First-principles data

Within HISS, β-tungsten monoboride (uniaxial strain ε = -1.2% along [010]) is found to have an average DOS within approximately ±0.2 eV of the Fermi level of 0.292 states/eV per atom, a mean magnitude of the group velocity on the Fermi surface of 8.211 10⁵ m/s, an elastic strain energy of 2.339 meV per atom and a σ (uniaxial, tension positive) of -6.175 GPa.
AsNb₃Sb₃Ta (space group Pmm2, No. 25) was studied in DFT (LDA), where its average DOS within approximately ±0.2 eV of the Fermi level equals 0.249 states/eV per atom.